Compound & System & Functional & dNN(Pd–O) at q = 0 [Å] & dNN(Pd–Cu) at q = -1 [Å] \\
\hline
cuprite cuprous oxide & point defect Pd_i & r²SCAN & 2.38 & 2.42 \\